DFT results

- regular silicon-silicon bond near the interface of SiO2 with (001) silicon (structural model 3), 1.6 Å into the Si from interface 1, total charge 0, reaction: Si-Si + HF → Si-F + H-Si: r2SCAN (remark: one path at one site in one model; an end point may not be fully relaxed; only H's modes are counted; not checked against measurements) ZPE(TS) − ZPE(initial state), H isotope -0.148 eV, ZPE(TS) − ZPE(initial state), D isotope -0.105 eV, ΔZPE‡_rev (H) -0.091 eV, ZPE correction to the reverse activation energy (D) -0.064 eV, zero-point vibrational energy (ZPVE) correction to the energy of reaction, with H -0.058 eV, zero-point energy contribution to ΔE of reaction, with deuterium -0.041 eV
- amorphous In-Ga-Zn oxide (In:Ga:Zn = 2:3:1), O atom (bonded to 1 In and 2 Ga at 1.81 to 2.19 Å), defect-free, quenched sample 1: r2SCAN with semicore states (remark: such values missed their lab check; a learned potential made the glass) oxygen-17 quadrupolar coupling C_Q 5.63 MHz
- amorphous InGaZnO4, O vacancy (charge +1; the missing O was bonded to 2 In and 2 Ga; nearest metals In at 2.0 Å, Ga at 2.1 Å, Ga at 2.3 Å, In at 2.6 Å and Zn at 2.9 Å): r2SCAN (remark: not checked against measurements; a learned potential made the glass; it may ionize in a larger cell; this form is never the stable one in HSE06) In, Ga and H hyperfine-induced ESR width (SD of the full spectrum about its centre) 190.6 mT, root-mean-square width of the entire electron spin resonance spectrum arising from indium, gallium and hydrogen hyperfine interactions (neglecting the nucleus that broadens it most) 29.5 mT, fractional spin participation ratio in a supercell of approximately 170 atoms 0.078
- CF2O/Cu(111): rev-vdW-DF2 ΔZPE_ads 0.01 eV, net charge of the adsorbed species by Bader analysis -0.05 e, adsorption-induced work function shift Δφ for a surface area of 0.9 nm² per adsorbate -0.14 eV, wavenumber of the stiffest harmonic adsorbate mode 1876 cm^-1
- dissociation of ZrF(OH)2 into Zr(OH)2 and F in the gas phase: r2SCAN-D4//ωB97X-D3(BJ) (remark: not checked against measurements; a ground state's spin is unsure) D_0 6.94 eV
- Re at the coincidence interface of Mo(001) with TiN(001), substituting on the most compressed Mo site, one solute atom per 0.79 nm², matched at 8:9 surface cells, rotated by 45°, TiN strained by -0.7% and -0.7%: r2SCAN (remark: not checked against measurements; an idealized interface, with no sites tried inside the TiN) solute binding energy relative to a substitutional site in bulk Mo, negative if bound -0.15 eV
- single gas-phase pair of neutral Sr and Ag atoms, lowest electronic state found, interaction energy divided by the bare nuclear Coulomb repulsion: scalar-relativistic r2SCAN (remark: not checked against measurements) screening function at an interatomic distance of 2.2 Å 2.55e-05, screening function at an interatomic distance of 2.4 Å -6.86e-05, screening function at an interatomic distance of 2.6 Å -0.000125
- amorphous HfO2 with 6.7 OH/nm², reaction O-H* + Hf(OtBu)4 → O-Hf(OtBu)3* + tBuOH (Hf(OtBu)4 = tetrakis(tert-butoxo)hafnium) at a full inhibitor layer of bis(dimethylamino)dimethylsilane (bound by SiMe2(NMe2)2 + H* → SiC4H12N* + C2H7N; 1.7 per nm²), less one molecule per cell,, in-plane cell area 1.19 nm²: HSE06-D3(BJ)//r2SCAN+rVV10 (remark: not checked against measurements; crowded by its periodic images; one patch of a glass that a learned potential made) activation barrier from the adsorbed state 0.52 eV
- single gas-phase pair of neutral Be and Pd atoms, lowest state found, impact parameter b = 0, vs. Ecm: scalar-relativistic CCSD(T) (remark: not checked against measurements) closest-approach distance at 1000 eV 0.3577 Å, closest-approach distance at 3000 eV 0.2208 Å
- non-crystalline GeO2, reaction Ge-O + HF → Ge-F + H-O of one molecule with one Ge-O bond, one bond chosen as representative, 1.75 Å long, coordination 4 O at the attacked Ge and 2 Ge at the leaving O, angle at that O 132°: transition-state theory on r2SCAN+rVV10 (remark: not checked against measurements; a learned potential made the glass; other bonds change too; rough, as the saddle's unstable mode wasn't resolved; the attacked bond doesn't fully break; no tunnelling or back reaction) log₁₀(k0/s⁻¹) at 900 °C, with the zero-point term absorbed into the prefactor k0 11.3
- gas-phase dissociative electron attachment e⁻ + Mo(O)Et → MoEt⁻ + O: CCSD(T)//ωB97X-D3(BJ) (remark: not checked against measurements; some of this molecule's thresholds have a large triples correction) Eth (thermochemical, 0 K) 5.59 eV
- ferroelectric LiTaO3 (R3c), Si on O's site, with the pure elements as reservoirs: HSE06 (remark: an unsure finite-size correction; not checked against measurements) energy of defect formation with the Fermi level at the gap centre -0.32 eV, preferred defect charge q with the electron chemical potential at mid-gap 6 e, formation energy at the VBM for charge state +6 -16.78 eV